DFT results

| Compound | Symmetry | Case | Method | Remark | Result |
|---|---|---|---|---|---|
| antiperovskite La3InO | Pm-3m | - | r2SCAN+SOC | - | density of states within about 0.2 eV of the Fermi energy 0.630 states/eV per atom |
| Ag2SrO2 | I4_1/amd | - | DFT (PBEsol) | - | heat of formation -1.20 eV/atom |
| Ga2MnBaGe | P4/mmm | - | HSE06 hybrid DFT | - | density of states within about 0.2 eV of the Fermi energy 0.297 states/eV per atom; GH 60.77 GPa; VRH-averaged elastic modulus E 147.0 GPa; elastic modulus C11 211.9 GPa; elastic modulus C12 19.35 GPa; elastic modulus C13 15.46 GPa |
| MnFe2Si | Fm-3m | +0.75% uniaxial strain along [001] | r2SCAN+SOC | - | density of states within about 0.2 eV of the Fermi energy 0.866 states/eV per atom; maximum local spin moment 2.836 Bohr magnetons; maximum absolute site-resolved orbital moment m_orb 0.018 Bohr magnetons |
| Ag2SbS3 | Imm2 | - | HSEsol | doubtful: it relaxed to a cell whose proportions differ from the given one's by over 8% | volume 23.6 A^3/atom |
| InB3N4 | P-43m | - | DFT (PBEsol) | - | heat of formation -0.35 eV/atom |
| Ag2Sb2SeS5 | Cm | - | r2SCAN+D4+SOC | doubtful: it includes the strain energy of another functional's geometry | mixing enthalpy with respect to Cmcm AgSbSe3 and Cmcm AgSbS3 3.002 meV/atom |
| V2ZrS4Se2 | P-3m1 | (0001) in-plane biaxial strain of -0.75% | r2SCAN+rVV10 | - | magnetic moment 0.23 μB/atom |
| CdSiP2 | I-42d | - | r2SCAN+D3(BJ)-ATM | - | volume 21.0 A^3/atom |
| I2BrF | C2/m | - | BEEF-vdW | - | highest Γ-point phonon frequency of the simulation cell 375.1 cm-1 |
| ordered Ca2SiSe0.5S3.5 | Pm | - | r2SCAN meta-GGA | doubtful | CBM effective mass 1.02 m₀ |
| Ag3Lu2Ba | P4/mmm | - | r2SCAN meta-GGA | - | ρ_calc 8.884 g/cm³; average nearest-neighbour interatomic distance 3.102 Å; cell parameter a 3.676 Å; unit cell dimension c 11.22 Å; mean distance between the lutetium site and the 14 closest atoms 3.313 Å |